Calculated properties

Compound; System; Functional; Remark; Result
V_O–2H complex near the interface of a-HfO2 on a-SiO2; a-HfO2 side of interface 1, d = 0.3 Å; r²SCAN; "one site in one model; a metastable level in HSE06; the glass itself may hold the carrier; the same calculation in HSE06 missed its lab check"; "transition level above valence band of amorphous HfO2 (+2/+1) 3.59 eV; transition level above valence band of amorphous HfO2 (+1/0) 0.53 eV; transition level above valence band of amorphous HfO2 (0/-1) 4.07 eV"
clean 2×1-reconstructed Ge(001) surface; band of the antisymmetric Si-H stretch of SiH3 bonded to Si (one mode per cell) at the reacting site after the step Si2H6(g) → Si2H5* + H* (at neighbouring atoms of two dimers in one row (bare Ge and bare Ge)), slab model with a cell area of 2.6 nm²; rev-vdW-DF2; the product may have lower forms; harmonic wavenumber 2146 cm-1
reaction NbCp(CO)4(g) + 2 SiH4(g) → NbSi2(s) + 5/3 CH3CCH(g) + 4 CO(g) + 19/6 H2(g); -; optB88-vdW//rev-vdW-DF2; this method missed its lab check, putting depositions too far uphill; "electronic reaction energy 4.40 eV; reaction free energy with each gas at 1 bar (200 °C) 0.22 eV; reaction free energy with each gas at 1 bar (300 °C) -0.59 eV; reaction free energy with each gas at 1 bar (400 °C) -1.39 eV"
Si-Si bond cleavage in SiH2(OH)-SiH2OH (a cluster model of silicon) by HF2⁻ in aqueous solution; 3 additional explicit H₂O, etchant at 1 mol L⁻¹, associative reaction path; LC-ωPBE-D3(BJ)/SMD//B3LYP-D4; "this method missed its lab check; in ωB97M-V/SMD it lies below a neighboring minimum, so is no barrier from that side"; Gibbs energy of the third transition state relative to the separated reactants (2 H transfers, 25 °C) 72.1 kJ/mol